Computed values

formula & space group & case & theory & remark & result \\
\hline
trigonal yttrium oxide fluoride & - & Ni$_{\mathrm{Y}}$ defect & HSE06 hybrid DFT & this method missed its lab check on levels & luminescence band width at room temperature for capture of an electron by the defect with charge 0 0.82 eV \\
the reaction (CH3)2NNH2* → CH3N(CH2)NH2* + H* on Ru(0001) precovered with 1.3 dmpd per nm² & - & 1.59 nm² cell, dmpd: 2,4-dimethylpentadienyl & optB88-vdW//rev-vdW-DF2 & the same calculation in rev-vdW-DF2 missed its lab check on clean surfaces' barriers; any barrier to entering the layer is left out & transition-state energy referenced to the vapor-phase reactant -0.82 eV \\
the first transition state in the aqueous cleavage of the Sn-O bond of Sn(OH)3-OIn(OH)2(H2O) (a cluster model of an oxide of In, Ga, Zn or Sn, such as IGZO or ITO) by F⁻ & - & 3 further explicit waters, etchant at 1 mol/L, a path on which the metal first binds the new group; at this point: Sn-F forms & ωB97M-V/SMD//B3LYP-D4 & - & WBI(Sn–O_leaving) 0.47; Wiberg bond index of the forming Sn–F bond 0.05 \\
amorphous Zr2Al2O7 & - & reaction Zr-O + NH3 → Zr-NH2 + H-O of one molecule with one Zr-O bond, at one 2.17 Å bond picked as typical, with the attacked Zr bonded to 8 O, and the leaving O to 1 Al and 2 Zr at angles of 97° and 112° to the bond & r²SCAN+rVV10 & barely checked against measurements; a learned potential made the glass; other bonds change too; probably about 0.2 eV too low, to judge by coupled cluster on molecules; the search is unsure in glasses with a metal; the attacked bond doesn't fully break & reaction barrier measured from the free molecule and the empty glass 3.68 eV \\
gas-phase oxidative addition of SiH$_{4}$ to Rh(CH$_{2}$CHCH$_{2}$)(CO)$_{2}$ to form RhH(CH$_{2}$CHCH$_{2}$)(SiH$_{3}$)(CO)$_{2}$ & - & - & ωB97X-D3(BJ) & - & partial charge on the product's rhodium atom (Hirshfeld scheme) 0.23 e \\
wurtzite GaN co-doped with Sr (8.33% of cation sites) and Ge (8.33% of cation sites) & - & σ = 0, Ga$_{40}$Sr$_{4}$Ge$_{4}$N$_{48}$ SQS (one configuration), lowest path found for P reversal of 48 f.u., no constraint on the path & HSE06 on r²SCAN+rVV10 geometries & not checked against measurements & energy barrier for polarization reversal 81.1 meV per formula unit \\
ordered Mg$_{0.75}$Cd$_{0.25}$Te & P$\bar{4}$3m, No. 215 & Cu$_{\mathrm{Mg}}$ defect, alloy with an ordered atomic arrangement & HSE06 hybrid DFT & this method missed its lab check on levels & luminescence band width at room temperature for capture of an electron by the defect with charge 0 0.26 eV \\
water-induced B-N bond scission in the B(NH$_{2}$)$_{2}$-NHB(NH$_{2}$)$_{2}$ model cluster for boron nitride, aqueous phase & - & 3 additional explicit water molecules, pure water, associative mechanism & PBE0-D3(BJ)/SMD//B3LYP-D4 & this method missed its lab check & reactant-complex free energy at 25 °C, referenced to the free reactants 7.4 kJ mol⁻¹; Gibbs energy of activation Δ‡G for TS1 measured from the isolated reactants (formation of the B-O bond, 25 °C) 90.4 kJ mol⁻¹; relative free energy ΔG of the adduct IM1 at 25 °C (separated reactants taken as zero) 11.4 kJ mol⁻¹; free energy of intermediate 2 (an adduct) with respect to the isolated reactants at 25 °C 38.9 kJ mol⁻¹; Gibbs free energy change for forming the third intermediate (adduct) from the isolated reactants at 25 °C 32.7 kJ mol⁻¹; ΔG‡ of TS4 (B–N bond scission) measured from the separated reactants at 25 °C 34.4 kJ mol⁻¹ \\
zinc-blende gallium(III) antimonide & - & H$_{\mathrm{Sb}}$ defect, q = -2, H displaced from the lattice site on relaxation, similar to a vacancy–interstitial complex & PBEsol (partly with r²SCAN force constants) + T-matrix & not checked against measurements; the defect's scattering is probably a little low; a charged defect's resonance can depend on the cell's size; from a small supercell, whose images affect the defect strongly; the host's gap nearly or wholly closes in this functional; rough, as an atom is too loosely held to be harmonic & frequency of the lowest phonon-scattering resonance, sharp or broad, determined from scattering phase shifts 0.53 THz \\
a-In-Ga-O (cation ratio In:Ga = 2:1) & - & In atom (bonded to 6 O; 3.02 Å from the defect) at an O vacancy (charge +2; the missing O was bonded to 2 In and 1 Ga; nearest metals Ga at 2.0 Å, In at 2.2 Å, In at 2.6 Å, In at 3.0 Å and Ga at 3.4 Å) & LAK on r²SCAN geometries & such values missed their lab check, which had only other elements; a learned potential made the glass & ¹¹⁵In quadrupolar coupling constant C_Q -115 MHz \\
Co3 cluster on a (101)-oriented α-cristobalite SiO$_{2}$ substrate with NH$_{2}$ at an areal density of 4.9 nm⁻² & - & not reacted with the substrate & r²SCAN+rVV10 & this method missed its lab check; may include a change of the surface itself; the surface is metastable, as it has a lower form; the flat form isn't level & E$_{upright}$/heaped − E$_{flat}$ 0.13 eV \\
Hhfac adsorbed on Al/Cu-terminated θ-CuAl2(101) & - & Hhfac: hexafluoroacetylacetone (enol) & r²SCAN+rVV10//rev-vdW-DF2 & the same calculation in rev-vdW-DF2 missed its lab check & adsorption energy E$_{ads}$ (negative = bound) -2.30 eV; formation energy referenced to gas-phase H$_{2}$O, CH$_{4}$, HF and H$_{2}$ 8.27 eV \\
bond scission in SiH$_{3}$SiH$_{2}$* giving SiH$_{3}$* and SiH$_{2}$* on the Si-terminated (110) facet of Mo$_{3}$Si bearing 14.8 Si adatoms per nm² & - & 1.35 nm² surface supercell & RPBE//rev-vdW-DF2 & the surface itself rearranges; an adsorbed state may be short-lived; the layer has a lower arrangement that the search missed & reverse E$_{a}$ relative to isolated adsorbed products 1.45 eV \\
zinc-blende boron monoarsenide & - & Ge$_{\mathrm{B}}$–V$_{\mathrm{B}}$ pair, lowest-energy structure on the migration pathway & r2SCAN meta-GGA & not checked against measurements & lowest diagonal component of the elastic dipole tensor in its principal axes, for charge state -2 and a Fermi level at the valence band edge (positive if it swells the crystal) 9.9 eV; second-largest principal value of the elastic dipole tensor P$_{ij}$ at q = -2 with the Fermi level at the valence band edge (positive sign for expansion) 12.6 eV; largest eigenvalue of the defect force-dipole tensor at charge -2, with the Fermi level at the valence band edge (positive when the defect expands the lattice) 13.5 eV \\
Si–N bond-breaking reaction between H$_{2}$F$_{3}$⁻ and a cluster mimicking silicon nitride (Si(NHSiH$_{3}$)$_{2}$(NH$_{2}$)-NHSiH$_{3}$) under aqueous conditions & - & 3 additional explicit water molecules, 1 M etchant, associative mechanism & r²SCAN-D4/SMD//B3LYP-D4 & this method missed its lab check & reactant-complex free energy at 25 °C, referenced to the free reactants -12.6 kJ mol⁻¹; Gibbs energy of activation Δ‡G for TS1 measured from the isolated reactants (formation of the Si-F bond, 25 °C) 17.6 kJ mol⁻¹; relative free energy ΔG of the adduct IM1 at 25 °C (separated reactants taken as zero) -49.9 kJ mol⁻¹; free energy at 25 °C of the second activated complex (2 hydrogen transfers) relative to the sum of the individual reactant free energies -24.7 kJ mol⁻¹; free energy of intermediate 2 (an adduct) with respect to the isolated reactants at 25 °C -34.0 kJ mol⁻¹; Gibbs free energy change for forming the third intermediate (adduct) from the isolated reactants at 25 °C -33.8 kJ mol⁻¹ \\
antimony-doped Ga$_{2}$O$_{3}$ in the α (R-3c) phase (Sb on 6.25% of Ga sites, 2.6×10²¹ Sb atoms per cm³) & - & periodic dopants in charge state q = 0, undoped lattice parameters from r2SCAN, w/o SOC & r2SCAN meta-GGA & not checked against measurements & conduction band velocity normalized to the undoped band's at the level one electron per dopant would reach (corrected for the dopant array's band folding) 0.91; spectral weight of the unfolded conduction band at the level corresponding to one electron per dopant 70 %; relative Sb weight in conduction-band states at the one-electron-per-dopant filling level 11 %; projection of the pristine host conduction band onto the atom the dopant replaces, at the Fermi energy assuming one electron per dopant 3.2 % \\
the reaction SiH2I2* → SiHI2* + H* on Si-terminated C54-TiSi2(111) precovered with 3.7 N(CH3)2 per nm² & - & 1.36 nm² cell & r²SCAN+rVV10//rev-vdW-DF2 & the same calculation in rev-vdW-DF2 missed its lab check on clean surfaces' barriers & transition-state energy referenced to the vapor-phase reactant 0.66 eV \\
Ni(CO) adsorbed on the mixed aluminum/nickel-terminated (110) face of NiAl already covered with 4.3 Al(CH$_{3}$) species per square nanometer & - & 0.94 nm² surface supercell & optB88-vdW//rev-vdW-DF2 & the same calculation in rev-vdW-DF2 missed its lab check on clean surfaces & formation energy relative to Ni(s), CH$_{4}$(g), H$_{2}$O(g) and H$_{2}$(g) 0.19 eV; shift in adsorption energy vs. the clean surface (positive if weaker) -1.65 eV \\
layer of (001)-oriented m-HfO$_{2}$ with an amorphous SiO$_{2}$ underlayer & - & Si atom (bonded to 3 O at 1.66 to 1.71 Å and 1 Hf at 3.08 Å; 1.3 Å from the defect's centre; 0.7 Å into the amorphous SiO2 from the interface) at an O vacancy (charge 0; 0.6 Å into the amorphous SiO2 from the interface) in a stack & r²SCAN ΔSCF on HSE06 geometries & atoms' shifts narrowly missed their lab check; one small model of the interface; the frozen core made Si's shifts 12% too large in test molecules & Si 2p core-level shift relative to the same atom in the defect-free structure -1.37 eV \\
Ge(110) with one F on each top Ge atom & - & etch step F(g) → F (on the site's own Ge), with the surface's Ge-Ge parted (the first reaction of F• near the Ge-Ge back bond of (*Ge)(*GeF)GeF2; once the site has reacted with 1 F2), surface unit cell of 1.36 nm² & RPBE//r²SCAN+rVV10 & not checked against measurements & energy of reaction, separated reactants to product -2.78 eV \\
polar orthorhombic (Pca21) HfO$_{2}$ with In on 6.25% of the cation sites and compensating vacancies on 1.56% of the O sites & - & (111) thin film, in-plane biaxial strain -2%, one Hf$_{30}$In$_{2}$O$_{63}$ quasirandom supercell, homogeneous ferroelectric switching along the Pbcm path in which O²⁻ penetrates the cation planes & HSE06 on r²SCAN+rVV10 geometries & - & theoretical band gap E$_{g}$ (at the transition state) 5.04 eV \\
Mo(110)/monoclinic HfO$_{2}$(010)/Mo(110) with an excess of 5.6 O atoms nm⁻² & - & O atom (bonded to 1 Hf at 2.10 Å and 3 Mo at 2.11 to 2.29 Å; 2.2 Å from the defect's centre; 1.5 Å into the monoclinic HfO2(010) from the electrode's outer plane) at an O vacancy (1.7 Å into the monoclinic HfO2(010) from the electrode's outer plane) in a stack & PBEsol ΔSCF on r²SCAN geometries & atoms' shifts narrowly missed their lab check; one small model of the interface & O 1s core-level shift relative to the same atom in the defect-free structure 0.18 eV; O 1s binding-energy shift excluding final-state screening, vs. the same atom with no defect 0.16 eV; final-state component of the O 1s CLS vs. the same atom in the defect-free cell 0.02 eV \\
OH-terminated α-Al$_{2}$O$_{3}$(0001) with terminal and bridging OH densities of 5.1 and 5.1 nm⁻², respectively & - & Cl atom (bonded to Al of the surface; accepting an H bond from O) of reacted SiH2Cl2 (split into ClH3OSi (with OH from the slab, with no bond to the surface) and Cl (on Al)), at a coverage of 0.73/nm² & r²SCAN+rVV10 & other products may be lower & Cl–Al(surf) bond length 2.14 angstrom; hydrogen-bond distance to the H of the donor O–H group 2.57 angstrom; z coordinate relative to the highest non-hydrogen atom of the slab without adsorbate 0.3 angstrom \\
non-crystalline In–Ga–Zn oxide with [In]:[Ga]:[Zn] = 2:1:3 & - & Zn atom (bonded to 4 O at 1.96 to 2.01 Å), quenched sample no. 7, free of defects & r2SCAN meta-GGA & such values missed their lab check; a learned potential made the glass & C_Q (e²qQ/h) of ⁶⁷Zn 24.0 MHz; quadrupole asymmetry parameter η 0.28 \\
a-SiOC (9 at.% C, H-free, Si$_{42}$C$_{10}$O$_{64}$ supercell) & - & reaction Si-O + HBr → Si-Br + H-O of one molecule with one Si-O bond, once the molecule has reacted with one 1.65 Å bond chosen for a low TS, where the attacked Si had bonds to 3 O and 1 C, and the leaving O to 2 Si with a bond angle of 92° & r²SCAN+rVV10 & the glass is a bond-switching model & separation between the Si under attack and the departing O 2.71 angstrom; d(Si–Br) between the attacked atom and the Br from the molecule 2.24 angstrom; internuclear distance r from the transferred H to the Br of the attacking molecule 2.76 angstrom; interatomic distance between the departing O and the migrating H 0.96 angstrom \\
niobium mononitride & P$\bar{6}$m2, No. 187 & Mn diffusing by the vacancy mechanism, at a N lattice site with a paired N vacancy, rich limits bounded by the pure elements or by spontaneously forming vacancies, no competing compounds included & RPBE on r²SCAN geometries & the same calculation in r2SCAN missed its lab check; an upper bound; a lower path may be missing; diffusion in real samples may be far faster & diffusion activation energy at the equilibrium vacancy concentration under Nb-rich conditions 4.27 eV; diffusion activation energy at the equilibrium vacancy concentration under N-rich conditions 6.18 eV \\
ZrSiO4 & I41/amd & Sb migration by the interstitial mechanism, path: the lowest for long-range travel along one line, charge +3 & DFT (PBEsol) & not checked against measurements & lowest eigenvalue of the saddle-point elastic dipole tensor relative to the orientation-averaged ground state (positive for lattice expansion) -6.1 eV; middle eigenvalue of ΔP = P$_{saddle}$ − ⟨P$_{ground}$ state⟩, with ⟨ ⟩ the average over orientations (positive for lattice expansion) -4.7 eV; largest eigenvalue of ΔP$_{ij}$ = P$_{ij}$(saddle) − ⟨P$_{ij}$(ground state)⟩ averaged over orientations (positive for lattice expansion) -0.3 eV \\
diamond cubic Si & Fd-3m & Au on Si's site next to N on Si's site, net spin 1 μB at charge +1 and 2 μB at charge 0 & DD-r²SCAN & the spin is unsure; such values missed their lab check & relaxation energy in charge state +1, from the equilibrium geometry of charge state 0 0.10 eV; Huang–Rhys factor S for relaxation in charge state +1 from the geometry of charge state 0 5.2; 1D effective phonon energy ħΩ, charge +1, +1/0 CCD 19 meV; relaxation energy in charge state 0, from the equilibrium geometry of charge state +1 0.11 eV; Huang–Rhys factor S for relaxation in charge state 0 from the geometry of charge state +1 5.7; 1D effective phonon energy ħΩ, charge 0, +1/0 CCD 19 meV \\
Al(C$_{2}$H$_{5}$)I$_{2}$ adsorbed on Al-terminated D023-ZrAl$_{3}$(110) & - & - & detailed balance with unit sticking on RPBE//rev-vdW-DF2 & the same calculation in rev-vdW-DF2 missed its lab check on binding energies; some starts fell apart, so it may be short-lived & desorption rate constant at 200 °C, log10(k/s⁻¹) 6.8; desorption rate constant at 300 °C, log10(k/s⁻¹) 8.7; desorption rate constant at 400 °C, log10(k/s⁻¹) 10.0 \\
H_O (one H on an O site) in amorphous In-Hf-Zn oxide with In:Hf:Zn = 3:1:2 & - & - & r2SCAN meta-GGA & a learned potential made the glass; not checked against measurements & σ(E$_{m}$,min) over sites, metal-bound H → OH, q = +1 0.28 eV; standard deviation of the easiest single hop's barrier height over sites, for H hopping from metal to metal in charge state +1 0.50 eV \\
atomic F on the Ni-terminated δ-Ni2Si(100) surface & - & axis order b < a < c, 1.9 nm⁻² of F, ground-state site & rev-vdW-DF2 & - & height of F relative to the top atomic plane of the clean surface 1.15 angstrom; shortest F–Si distance 1.67 angstrom; net charge on fluorine (Bader partitioning) -0.84 e \\
GaN (10$\bar{1}$0) face with all top gallium sites singly occupied by NH$_{2}$ and all top nitrogen sites singly occupied by hydrogen & - & Cl atom (bonded to Mo; Cl-Mo 2.56 Å) of intact adsorbed MoO2Cl2, at a coverage of 1.01/nm² & PBEsol ΔSCF on r²SCAN+rVV10 geometries & its lab check passed, but had no case like this & binding energy E$_{b}$ of the chlorine 2p3/2 level with respect to the vacuum level of the surface without adsorbates (calibrated to one measured line) 202.13 eV \\